Sc2Hf5O13 (P1) was studied in DFT-HSE06, where its computed minimum direct band gap equals 6.19 eV, its crystallographic density Dx equals 8.77 g/cm^3 and its decomposition energy (negative if stable) equals 33 meV per atom.